Computed values

TASK predicts that Rb$_4$STe (#166) (remark: doubtful) has a harmonic average of the effective mass of holes over crystal directions of 3.638 m₀. r²SCAN+D4 predicts that the beryllium copper chloride BeCu$_2$Cl$_4$ (#121) has a harmonic average of the effective mass of holes over crystal directions of 2.313 m₀. DFT (PBEsol) gives Rb$_2$CuAgZn$_2$Se$_4$ (#12) (remark: doubtful) a harmonic average of the effective mass of holes over crystal directions of 0.881 m₀. DFT (PBEsol) gives GaAl$_2$P$_2$Sb (#119) a harmonic average of the effective mass of holes over crystal directions of 0.224 m₀, a G$_{VRH}$ of 39.65 GPa, a Hill Young's modulus E$_H$ of 100.6 GPa, an elastic stiffness c11 of 134.3 GPa and an elastic stiffness c12 of 28.96 GPa. r²SCAN+D3(BJ) gives W2SeSTe2 (P1) a harmonic average of the effective mass of holes over crystal directions of 1.109 m₀, a largest normal-mode wavenumber at the simulation cell's Brillouin-zone center of 376.8 1/cm and an alloy formation enthalpy from the Pm parent compounds WSeTe and WSTe of 2.698 meV atom⁻¹. r2SCAN meta-GGA predicts that K$_4$Au$_4$Se$_2$TeS (#44) has a harmonic average of the effective mass of holes over crystal directions of 0.778 m₀. HLE17 gives As$_4$S$_7$ (#2) (remark: doubtful) a harmonic average of the effective mass of holes over crystal directions of 0.775 m₀. r²SCAN+D3(BJ) gives Ga$_2$TeSH$_2$ (#1) a harmonic average of the effective mass of holes over crystal directions of 2.235 m₀ and a largest normal-mode wavenumber at the simulation cell's Brillouin-zone center of 4349 1/cm. r²SCAN+D3(BJ)-ATM predicts that AlGa$_3$SiO$_8$ (#8) (remark: doubtful) has a harmonic average of the effective mass of holes over crystal directions of 4.044 m₀. DFT (PBEsol) gives the rubidium magnesium gold sulfide RbMgAuS$_2$ (#67) (remark: doubtful) a harmonic average of the effective mass of holes over crystal directions of 0.430 m₀. DFT (PBEsol) predicts that the magnesium arsenide MgAs$_2$ (#98) has a harmonic average of the effective mass of holes over crystal directions of 0.243 m₀, a G$_{VRH}$ of 16.40 GPa, a Hill Young's modulus E$_H$ of 43.45 GPa, an elastic stiffness c11 of 46.50 GPa and an elastic stiffness c12 of 37.31 GPa. HSE06 hybrid DFT predicts that TlPS$_2$Se$_2$ (#1) (remark: doubtful) has a harmonic average of the effective mass of holes over crystal directions of 0.726 m₀. PBEsol+D3 gives CaZn$_2$SSe$_2$ (#119) a harmonic average of the effective mass of holes over crystal directions of 0.944 m₀. r²SCAN+rVV10 predicts that TaGaSCl$_4$ (#5) has a harmonic average of the effective mass of holes over crystal directions of 0.637 m₀. r2SCAN meta-GGA gives K2NaRhI4Br2 (C2/m) (remark: doubtful) a harmonic average of the effective mass of holes over crystal directions of 1.248 m₀. LMBJ predicts that Al$_2$Ga$_2$SnSb$_2$Te (#5) has a harmonic average of the effective mass of holes over crystal directions of 0.266 m₀. TPSS predicts that the radium strontium oxide Ra$_4$SrO$_5$ (#87) has a harmonic average of the effective mass of holes over crystal directions of 0.926 m₀. HSE06+D3(BJ) predicts that Sb$_2$S$_2$Te (#166) (remark: doubtful) has a harmonic average of the effective mass of holes over crystal directions of 0.320 m₀. AM05 gives the barium gold arsenide Ba$_2$AuAs (#166) (remark: doubtful) a harmonic average of the effective mass of holes over crystal directions of 0.797 m₀. r2SCAN meta-GGA predicts that AlB2PAs2 (Imm2) has a harmonic average of the effective mass of holes over crystal directions of 0.258 m₀. GAM gives Rb$_2$ZrCl$_4$Br$_2$ (#139) (remark: doubtful) a harmonic average of the effective mass of holes over crystal directions of 1.575 m₀. TASK predicts that HgZn2S2Te (P3m1) has a harmonic average of the effective mass of holes over crystal directions of 0.283 m₀. DFT (PBEsol) predicts that the gallium rhodium fluoride GaRhF$_6$ (#148) (remark: doubtful) has a harmonic average of the effective mass of holes over crystal directions of 5.732 m₀. DFT (PBEsol) gives LiSbTe$_2$ (#166) a harmonic average of the effective mass of holes over crystal directions of 0.550 m₀. r2SCAN meta-GGA predicts that the sodium aluminum tin sulfide NaAlSnS$_4$ (#82) (remark: doubtful) has a harmonic average of the effective mass of holes over crystal directions of 1.998 m₀. DFT (PBEsol) gives K4InIBr4 (I4/m) (remark: doubtful) a harmonic average of the effective mass of holes over crystal directions of 0.436 m₀. r²SCAN+D3(BJ) predicts that LaHI$_2$ (#160) has a harmonic average of the effective mass of holes over crystal directions of 1.897 m₀. DFT (PBEsol) gives the strontium calcium sulfide SrCaS$_6$ (#81) a harmonic average of the effective mass of holes over crystal directions of 1.179 m₀, a G$_{VRH}$ of 29.53 GPa, a Hill Young's modulus E$_H$ of 73.57 GPa, a largest normal-mode wavenumber at the simulation cell's Brillouin-zone center of 449.4 1/cm, an alloy formation enthalpy from the P-421m parent compounds SrS$_3$ and CaS$_3$ of 1.792 meV atom⁻¹ and a Poisson's ratio (Hill) of 0.246. MS0 gives the Na-Ca-Bi compound NaCaBi (#216) a harmonic average of the effective mass of holes over crystal directions of 1.450 m₀. DFT-LDA gives Na$_2$HgSiS$_2$Se$_2$ (#42) (remark: doubtful) a harmonic average of the effective mass of holes over crystal directions of 0.916 m₀. HSE06 hybrid DFT predicts that BaSrAl4O8 (P1) (remark: doubtful) has a harmonic average of the effective mass of holes over crystal directions of 6.556 m₀. r2SCAN meta-GGA gives Li2ThGeSe4 (P2/m) a harmonic average of the effective mass of holes over crystal directions of 0.344 m₀.